At the PBEsol on HSE06 geometries level, an As_N-Fe_Ga pair in hexagonal GaN (charge 0, spin 5/2, about C3v symmetry, nucleus: Ga with 4 N at 1.93 to 1.97 Å, 2.89 Å from the atom with the most spin, mean of 3 alike) shows an e²qQ/h for ⁶⁹Ga of -7.41 MHz and an integrated spin magnetization in the atom's Voronoi volume of 0.011 electrons.